formula; space group; case; method; O₂ evolution overvoltage [V]; reaction free energy of the OH* → O* step [eV]; free energy of adsorption ΔG_ads of OH [eV]
HfV3O9; Cc; -; r2SCAN+U; 1.04; 1.01; 0.12
MnO₄V; Imma, orthorhombic; u: Mn 0; r2SCAN+U with 0 eV on Mn; 0.77; 2.00; 1.12